crystal	symmetry	theory	highest polar longitudinal frequency [cm-1]
SrInAsO	P63mc	r2SCAN meta-GGA	558
VSiO3	C2/c	r2SCAN+U and HSE06	1130
C7H6N4Zn	C2/c	r2SCAN and r2SCAN+rVV10	3212
PtIn6Ga2O8 (platinum indium gallium oxide)	Fm-3m	r2SCAN meta-GGA	567
Sr2Pt3O8 (strontium platinum oxide)	C2/m	r2SCAN meta-GGA	651
AgV2O6 (silver vanadium oxide)	P-1	r2SCAN and HSE06	932
xenotime-type DyAsO4	-	r2SCAN meta-GGA	938
SrGe6N8	Imm2	r2SCAN meta-GGA	923
ZnBa3ON2	P4/mmm	r2SCAN meta-GGA	719
SnSb4O12	I4/mmm	r2SCAN meta-GGA	892
BaAgInTe3 (barium silver indium telluride)	P21/m	r2SCAN and r2SCAN+rVV10	187
BeS (beryllium sulfide)	R3m	r2SCAN meta-GGA	674